First-principles data

[r²SCAN+rVV10] Si(110)-H surface (one H on each top Si atom) at an adsorbed HF coverage of 1.6 per nm², in-plane supercell area: 1.25 nm2 (remark: a rebuilt layer, which a real surface needn't reach): Bader charge state (average net charge) of newly added F attached to 1 Si = -0.87 e, mean F-Si bond length for added F bonded to 1 Si = 1.593 angstrom
[PBE0-D3(BJ)//ωB97X-D3(BJ)] the gas-phase ion-pair formation e⁻ + Ir(EtCp)(C2H4)2 → Ir(C2H4)2⁺ + EtCp⁻ + e⁻ (remark: not checked against measurements; a ground state's spin is unsure): thermodynamic threshold energy at 0 K = 9.60 eV